First-principles data

| Crystal | Space group | Case | Method | Result |
|---|---|---|---|---|
| Hf<sub>3</sub>Ti<sub>2</sub>In | - | (010)-oriented film, t<sub>film</sub> ≈ 13 Å, surface ∥ parent {110}_tet | r2SCAN | density of states within about 0.2 eV of the Fermi energy 1.490 states/eV per atom |
| Ga2PSb | P3m1 | (11-20) surface, 6.1 Å film | LDA | computed VBM–CBM gap 0.54 eV |
| NbTa<sub>5</sub>W<sub>3</sub> | Imm2 | - | MACE-MPA-0 (machine-learned potential) | formation enthalpy -0.08 eV atom⁻¹ |
| MgCd2SSe2 | Immm | (001) surface, 11.7 Å film | HSE06 | IP 5.92 eV |